Simulation summary

formula  case  functional  remark  result
acetic acid adsorbed on hydroxylated tetragonal SrTiO3(001), SrO-ended, with 3.3 OH that bridge two Sr and 3.3 lattice OH per nm²  coverage 0.83 per nm², intact  HSE06-D3//r²SCAN+rVV10  not checked against measurements; the real surface's reconstruction is left out; the surface is metastable, as it has a lower form; at best metastable, as a reacted form is lower in r2SCAN+rVV10; a bond of the surface opens  Ead (negative values indicate attraction to the surface) -1.34 eV
C₂H₂/D0_23-ZrAl₃(110) (Al-terminated)  -  RPBE//rev-vdW-DF2  the same calculation in rev-vdW-DF2 missed its lab check  adsorption energy, with more negative values meaning stronger binding -1.86 eV; ΔEf [CH₄(g)/H₂(g) reference] 2.68 eV
H₂ adsorbed on Si-terminated PtSi(011) (axes b < a < c) precovered with 6.3 Cl per nm²  slab cell with a surface area of 1.58 nm²  r²SCAN+rVV10//rev-vdW-DF2  the same calculation in rev-vdW-DF2 missed its lab check on clean surfaces  adsorption energy, with more negative values meaning stronger binding -0.03 eV
Si₂Cl₆ adsorbed at the bare (110) facet of GaAs  associative (non-dissociative) adsorption at 0.74 nm⁻²  r²SCAN+rVV10 in VASP  this method missed its lab check; at best metastable, as a reacted form is lower in r2SCAN+rVV10  Ead (negative values indicate attraction to the surface) -0.63 eV
ZrCl4 adsorbed on bare Ru(10-10)  coverage 1.09 per nm², intact  vdW-DF2  the same calculation in r2SCAN+rVV10 missed its lab check  Ead (negative values indicate attraction to the surface) -2.62 eV
HBr(ads) on β-Si₃N₄(101̄0), surface termination 4.5 NH₂/nm² + 4.5 NH/nm²  associative (non-dissociative) adsorption at 0.76 nm⁻²  HSE06-D3//r²SCAN+rVV10  not checked against measurements; at best metastable, as a reacted form is lower in r2SCAN+rVV10  Ead (negative values indicate attraction to the surface) -0.35 eV
(CH3)3CNH2 adsorbed on Mo(110) precovered with 1.7 C6H6 per nm²  1.75 nm² cell  rev-vdW-DF2  this method missed its lab check on clean surfaces  adsorption energy, with more negative values meaning stronger binding -1.14 eV
H₂ adsorbed on the Ir(211) surface with 2.2 preadsorbed Cp ligands per nm²  slab cell with a surface area of 1.82 nm²  optB88-vdW//rev-vdW-DF2  the same calculation in rev-vdW-DF2 missed its lab check on clean surfaces; it may split as it lands  adsorption energy, with more negative values meaning stronger binding -0.15 eV
Hf(NMe2)4 adsorbed on bare diamond(100), with symmetric dimers (2×1)  coverage 0.99 per nm², intact  ωB97M-V//r²SCAN+rVV10  the same calculation in r2SCAN+rVV10 missed its lab check; partly dissociated, with a bond stretched by over 18%; at best metastable, as a reacted form is lower in r2SCAN+rVV10  Ead (negative values indicate attraction to the surface) -3.56 eV
CH₄* on clean W₂N(001) (tetragonal, β-Mo₂N prototype)  associative (non-dissociative) adsorption at 0.68 nm⁻²  r²SCAN+rVV10  this method missed its lab check; the surface is metastable, as it has a lower form  Ead (negative values indicate attraction to the surface) -0.28 eV
Rh(MeCp)(chd) adsorbed on Rh(211) precovered with 1.7 (MeCp) per nm²  1.78 nm² cell, chd: 1,3-cyclohexadiene  RPBE//rev-vdW-DF2  the same calculation in rev-vdW-DF2 missed its lab check on clean surfaces; an adsorbed state may be short-lived; the layer has a lower arrangement that the search missed  adsorption energy, with more negative values meaning stronger binding 0.43 eV
SiH3CH3 adsorbed on Ni/Si-terminated NiSi(111) precovered with 1.9 acac per nm²  1.54 nm² cell, acac: acetylacetonate  r²SCAN+rVV10//rev-vdW-DF2  the same calculation in rev-vdW-DF2 missed its lab check on clean surfaces  adsorption energy, with more negative values meaning stronger binding -0.44 eV
ZnEt2 adsorbed on a free monolayer of MoSe2  associative (non-dissociative) adsorption at 0.66 nm⁻²  rev-vdW-DF2//r²SCAN+rVV10  not checked against measurements  Ead (negative values indicate attraction to the surface) -0.45 eV
SiH(NMe2)3 adsorbed on bare MgO(100)  coverage 0.71 per nm², intact  HSE06-D3//r²SCAN+rVV10  not checked against measurements  Ead (negative values indicate attraction to the surface) -1.20 eV
W(CO)6 adsorbed on GaN(0001), with NH2 on three in four of the top Ga atoms and NH3 on the rest  coverage 0.95 per nm², intact  HSE06-D3//r²SCAN+rVV10  not checked against measurements; the slab has an unscreened polarization field  Ead (negative values indicate attraction to the surface) -0.51 eV
WOCl₄ on Si-terminated tetragonal WSi₂(112) with 12.1 preadsorbed O atoms per nm²  slab cell with a surface area of 1.24 nm²  rev-vdW-DF2  this method missed its lab check on clean surfaces; the surface itself rearranges; it may split as it lands; may include a further rebuilding of the surface  adsorption energy, with more negative values meaning stronger binding -1.31 eV
Hf(NMe2)4 adsorbed on fluorinated hexagonal La2O3(0001), with 15.0 F per nm²  associative (non-dissociative) adsorption at 0.83 nm⁻²  rev-vdW-DF2//r²SCAN+rVV10  not checked against measurements; one of several forms of this termination; the surface is metastable, as it has a lower form  Ead (negative values indicate attraction to the surface) -1.51 eV
SiH3CH3 adsorbed on Ni-terminated δ-Ni2Si(100) (axes b < a < c) precovered with 22.9 Ni per nm²  slab cell with a surface area of 1.05 nm²  RPBE//rev-vdW-DF2  the same calculation in rev-vdW-DF2 missed its lab check on clean surfaces; an adsorbed state may be short-lived; it may split as it lands  adsorption energy, with more negative values meaning stronger binding -0.98 eV; ΔΔE_ads vs. clean surface (positive = weaker binding) 0.06 eV
B₂H₆ adsorbed on the clean Al(111) surface  associative (non-dissociative) adsorption at 0.91 nm⁻²  rev-vdW-DF2  the same calculation in r2SCAN+rVV10 missed its lab check  Ead (negative values indicate attraction to the surface) -0.23 eV
AsH₃ adsorbed on the clean Ni(111) surface  associative (non-dissociative) adsorption at 1.20 nm⁻²  r²SCAN+rVV10  this method missed its lab check; at best metastable, as a reacted form is lower in r2SCAN+rVV10  Ead (negative values indicate attraction to the surface) -1.11 eV
SiHCl3 adsorbed on Si-terminated NbSi2(10-12) precovered with 9.1 Cl per nm²  1.53 nm² cell  r²SCAN+rVV10//rev-vdW-DF2  the same calculation in rev-vdW-DF2 missed its lab check on clean surfaces; the surface itself rearranges; the layer rearranges into a lower form than its reference; an adsorbed state may be short-lived; the layer has a lower arrangement that the search missed; the search may have missed a lower arrangement of the layer; may include a further rebuilding of the surface  adsorption energy, with more negative values meaning stronger binding -0.38 eV; ΔΔE_ads vs. clean surface (positive = weaker binding) 0.03 eV
C₂H₄ adsorbed on the fluorinated m-ZrO₂(1̄11) surface with a surface F density of 18.0 nm⁻²  associative (non-dissociative) adsorption at 0.75 nm⁻²  HSE06-D3//r²SCAN+rVV10  not checked against measurements; the surface is metastable, as it has a lower form  Ead (negative values indicate attraction to the surface) -0.50 eV
SiH(NMe2)3 adsorbed on hydroxylated wurtzite ZnO(0001), with 5.6 bridging OH per nm²  associative (non-dissociative) adsorption at 0.92 nm⁻²  RPBE-D3//r²SCAN+rVV10  not checked against measurements; the slab has an unscreened polarization field; a bond of the surface opens  Ead (negative values indicate attraction to the surface) -1.74 eV
hexafluoroacetylacetone (enol) adsorbed on fluorinated bixbyite In2O3(111), with 3.4 bridging F per nm²  coverage 0.56 per nm², intact  r²SCAN+rVV10  not checked against measurements; at best metastable, as a reacted form is lower in r2SCAN+rVV10; a bond of the surface opens  Ead (negative values indicate attraction to the surface) -1.57 eV